* BiS6Sb7Se6, two-dimensional structure: rVV10 formation energy -0.26 eV per atom
* Hf2ZrTi3N6 (P2/m): DFT (PBE) formation energy -1.71 eV per atom
* AgC2N2Rb (R-3): PBE+D3 (remark: doubtful: it includes the strain energy of another functional's geometry) formation energy -0.02 eV per atom
* AsGaIn2N2 (Imm2): DFT (PBEsol) formation energy 0.01 eV per atom
* Hf3O8V (Cm): r2SCAN meta-GGA formation energy -3.54 eV per atom
* ordered HgSe0.375S0.125Te0.5 (P3m1): DFT-LDA formation energy -0.14 eV per atom
* CdGe2PbRh2 (Cm): SevenNet-0 (machine-learned potential) formation energy -0.23 eV per atom
* MoPt2-type Ni2V: DFT (PBEsol) formation energy -0.27 eV per atom
* ordered ZrGe0.5Si0.5O4 (I-4): AM05 formation energy -2.83 eV per atom
* ordered Sc0.2In0.2Ga0.2Al0.4N (Cm): DFT (PBEsol) formation energy -1.02 eV per atom
* AsCd2Cl (P3m1): PET-MAD-S 1.6 (machine-learned potential) formation energy -0.52 eV per atom
* GeO7SiY2 (Cm): MACE-MPA-0 (machine-learned potential) formation energy -3.08 eV per atom
* ZrO2 (Pca21): WC (remark: doubtful: it includes the strain energy of another functional's geometry) formation energy -3.54 eV per atom; vs measured: ZrO2 (phase not stated): formation enthalpy = -1100.8 kJ/mol (298 K)
* AlAs4Ga2P2Sb3 (Cm): MACE-MPA-0 (machine-learned potential) formation energy -0.09 eV per atom
* SSe3Te2Zn6 (C2): DFT (PBEsol) formation energy -0.58 eV per atom
* Ge6HfNi7Zr3 (R-3m): SevenNet-l3i5 (machine-learned potential) formation energy -0.68 eV per atom
* SnBiSbTe4 (R3m): r2SCAN meta-GGA (remark: doubtful: it includes the strain energy of another functional's geometry) formation energy -0.22 eV per atom
* ordered Sn0.25Si0.25Ge0.5O2 (P-1): DFT (PBE) formation energy -1.66 eV per atom
* ordered In0.75Ga0.25P0.5Sb0.5 (Fmm2): DFT (PBEsol) formation energy -0.11 eV per atom
* Al5Co4Ti3 (Pm): DFT (PBEsol) formation energy -0.38 eV per atom
* CoIr3Si4 (Pm): MACE-MPA-0 (machine-learned potential) formation energy -0.66 eV per atom
* YMn6Sn6 (P6/mmm): MACE-MPA-0 (machine-learned potential) formation energy -0.18 eV per atom
* CdO3Zn2 (R3): DFT (PBEsol) formation energy -1.29 eV per atom
* O6PbSrTi2 (Fm-3m): SevenNet-0+D3(BJ) (machine-learned potential) formation energy -2.83 eV per atom
* ordered CsPbI2.5Br0.5 (I4/mmm): SCAN formation energy -1.32 eV per atom
* ordered InAs0.75P0.25 (P-43m): DFT (PBE) formation energy -0.23 eV per atom
* 3R-MoSSe (R3m): rev-vdW-DF2 formation energy -0.87 eV per atom
* LaTe3 (Cmcm): DFT-LDA formation energy -1.11 eV per atom
* As2CrMn (Pmc2_1): DFT-LDA (remark: doubtful: it includes the strain energy of another functional's geometry) formation energy -0.26 eV per atom
* Hf3TiC4 (Cmmm): PET-OMAD-S (machine-learned potential) formation energy -0.95 eV per atom
* ordered In0.5Al0.5ScO3 (R3): MACE-MPA-0 (machine-learned potential) formation energy -3.02 eV per atom
* Mg3Se2S (Cmc21): PET-OMat-S (machine-learned potential) formation energy -1.31 eV per atom